Simulation summary

Calculations on Ba2AgGa (space group R3m) with r2SCAN+rVV10 yield an out-of-plane distance between a layer's outermost nuclei of 4.05 Å, a strain ε of the layer when freed from the bulk of 0.3 %, a bulk interlayer spacing of 8.21 Å and a shortest interatomic distance between layers of 4.89 Å.

With r2SCAN+rVV10, we obtain for YBiO2I2 (space group P4mm) an out-of-plane distance between a layer's outermost nuclei of 6.06 Å, a strain ε of the layer when freed from the bulk of 0.0 %, a bulk interlayer spacing of 9.22 Å and a shortest interatomic distance between layers of 4.23 Å.

Calculations on FeSb2F12 (space group P-1) with r2SCAN+U+rVV10 yield an out-of-plane distance between a layer's outermost nuclei of 7.34 Å, a bulk interlayer spacing of 8.12 Å and a shortest interatomic distance between layers of 2.81 Å.

With r2SCAN+rVV10, we obtain for Fe2RhSe4 (space group C2/m) an out-of-plane distance between a layer's outermost nuclei of 3.31 Å, a bulk interlayer spacing of 6.23 Å and a shortest interatomic distance between layers of 3.51 Å.

Calculations on Sr2RhIr (space group Cm) with r2SCAN+rVV10 yield an out-of-plane distance between a layer's outermost nuclei of 3.83 Å, a bulk interlayer spacing of 8.14 Å and a shortest interatomic distance between layers of 4.78 Å.

Calculations on In2Se5 (space group C2/c) with r2SCAN+rVV10 yield an out-of-plane distance between a layer's outermost nuclei of 3.67 Å, a bulk interlayer spacing of 6.12 Å and a shortest interatomic distance between layers of 3.39 Å.

Calculations on Ta2VS6 (space group C2/m) with r2SCAN+rVV10 yield an out-of-plane distance between a layer's outermost nuclei of 3.06 Å, a bulk interlayer spacing of 6.02 Å and a shortest interatomic distance between layers of 3.59 Å.

Calculations on Ce2SiBr2 (space group R-3m) with r2SCAN+rVV10 yield an out-of-plane distance between a layer's outermost nuclei of 6.92 Å, a strain ε of the layer when freed from the bulk of 0.0 %, a bulk interlayer spacing of 9.93 Å and a shortest interatomic distance between layers of 3.92 Å.

With r2SCAN+rVV10, we obtain for Bi4O4I3Cl (space group Amm2) an out-of-plane distance between a layer's outermost nuclei of 6.21 Å, a bulk interlayer spacing of 9.00 Å and a shortest interatomic distance between layers of 4.03 Å.

With r2SCAN+rVV10, we obtain for PbSbSe2F (space group P4/nmm) an out-of-plane distance between a layer's outermost nuclei of 11.19 Å, a strain ε of the layer when freed from the bulk of -0.4 %, a bulk interlayer spacing of 14.24 Å and a shortest interatomic distance between layers of 3.44 Å.

Calculations on MgPtF6 (space group C2/m) with r2SCAN+rVV10 yield an out-of-plane distance between a layer's outermost nuclei of 2.51 Å, a bulk interlayer spacing of 4.09 Å and a shortest interatomic distance between layers of 2.84 Å.

With r2SCAN+rVV10, we obtain for TaS2 (space group R-3m) an out-of-plane distance between a layer's outermost nuclei of 3.04 Å, a strain ε of the layer when freed from the bulk of 0.0 %, a bulk interlayer spacing of 6.03 Å and a shortest interatomic distance between layers of 3.51 Å.